Task: estimate the GGA-PBEsol result for GaMoRh2 (space group I4/mmm, #139).
Answer: calculated energy gap 0.00 eV

Task: estimate the r²SCAN+D3(BJ) result for ReS8Ta3 (space group P-6m2, #187) (+4.5% biaxial strain parallel to (0001), zero out-of-plane strain).
Answer: calculated energy gap 0.00 eV

Q: What does HSEsol+SOC give for HfMgPtZn (space group P42/mmc, #131) (+3.6% biaxial strain parallel to (001), zero out-of-plane strain)?
A: The calculated energy gap is 0.00 eV.

Q: What does HSE give for cobalt metagermanate (space group Cmcm, #63) (remark: not the ground state)?
A: The calculated energy gap is 3.22 eV.

Q: What does DFT-LDA give for CrMn2Pd (space group Fm-3m) (remark: doubtful)?
A: The calculated energy gap is 0.00 eV.

Q: What does HSE give for As2Co2La (space group I4/mmm, #139)?
A: The calculated energy gap is 0.00 eV.

Q: What does DFT-LDA give for C3Ge5Si4 (space group Pm, #6)?
A: The calculated energy gap is 0.00 eV.

Q: What does HSEsol give for C18H14O2S2 (space group P-1, #2) (at a pressure of 1 GPa)?
A: The calculated energy gap is 1.21 eV.

Q: What does GW (G0W0@r²SCAN) give for Al4InN2P3 (space group R3m, #160)?
A: The calculated energy gap is 0.92 eV.

Q: What does GGA-PBEsol give for MnCr2B4 (space group Immm)?
A: The calculated energy gap is 0.00 eV.

Task: estimate the TASK result for InAl7As7P (space group Cm).
Answer: calculated energy gap 2.30 eV

Task: estimate the N12 result for Co3CuInSn (space group P3m1, #156).
Answer: calculated energy gap 0.00 eV

Q: What does rMS-RPBEl give for Al2Bi3O9Ti (space group P-3m1, #164)?
A: The calculated energy gap is 0.00 eV.

Q: What does HSE give for GePPd2Sr (space group I4mm, #107)?
A: The calculated energy gap is 0.00 eV.

Q: What does DFT-LDA give for rock-salt GaN (space group Fm-3m) (+0.75% biaxial strain in the (110) plane)?
A: The calculated energy gap is 0.44 eV.
Experiment gives unstrained GaN (wurtzite, P63mc) a band gap of 3.39 eV (298 K).

Task: estimate the r²SCAN result for GaInMo2O8 (space group Imm2, #44) (at a pressure of 5 GPa).
Answer: calculated energy gap 0.00 eV

Task: estimate the r²SCAN+D3(BJ) result for LiH4PCO3 (space group P21/c, #14) (+1.2% uniaxial deformation along [010]).
Answer: calculated energy gap 6.47 eV

Task: estimate the LAK result for Ag3Ni3Sn2 (space group P4mm, #99).
Answer: calculated energy gap 0.00 eV

Task: estimate the GGA-PBEsol result for AlInS3 (space group P63/mmc, #194) (+2% biaxial strain parallel to (10-10), zero out-of-plane strain).
Answer: calculated energy gap 0.85 eV

Q: What does TASK give for AuCl6Ta (space group R-3, #148)?
A: The calculated energy gap is 1.56 eV.

Q: What does HSE give for Ag6Co5Cu (space group Cmmm, #65)?
A: The calculated energy gap is 0.00 eV.

Q: What does r²SCAN+D3(BJ) give for AlGaS3 (space group R3m, #160)?
A: The calculated energy gap is 0.85 eV.

Q: What does PBEsol+SOC give for HfVSe2Te2 (space group P-3m1)?
A: The calculated energy gap is 0.00 eV.

Task: estimate the r²SCAN result for O5Sr2Y2 (space group P4/mmm, #123).
Answer: calculated energy gap 2.74 eV

Q: What does HSE give for CoPt7 (space group Fm-3m, #225) (ferromagnetic configuration)?
A: The calculated energy gap is 0.00 eV.

Q: What does HSEsol give for La5Sb8Sc3 (space group R-3m, #166) (cell parameters taken from La5Y3Sb8)?
A: The calculated energy gap is 0.00 eV.

Task: estimate the HSE result for HfTiGe2O8 (space group I-4).
Answer: calculated energy gap 4.31 eV

Q: What does r²SCAN give for AlCo8Fe4Si3 (space group Pm-3m, #221) (-3% (001) biaxial strain)?
A: The calculated energy gap is 0.00 eV.

Q: What does HSE give for Mg2PbSe2SnTe2 (space group P3m1, #156) (-3% (0001) biaxial strain)?
A: The calculated energy gap is 1.31 eV.

Task: estimate the r²SCAN+SOC result for Hg2PdZn2 (space group R-3m, #166).
Answer: calculated energy gap 0.00 eV

Task: estimate the TASK result for double perovskite La2LiO6Ta (at a pressure of 12 GPa).
Answer: calculated energy gap 5.02 eV

Task: estimate the GGA-PBEsol result for stannite copper manganese tin sulfide (space group I-42m, #121).
Answer: calculated energy gap 0.00 eV
In the lab, it shows a band gap of 1.59 eV (stannite, direct).